Simulation summary

| formula | case | method | ⟨d(Si–Si)⟩ over 4 Si neighbors of the defect Si [Å] |
|---|---|---|---|
| 4H-CSi | nearest-neighbor S_C–Si_C pair, 4H polytype, +2 charge state, C1 symmetry | PBEsol at r2SCAN's lattice | 2.152 |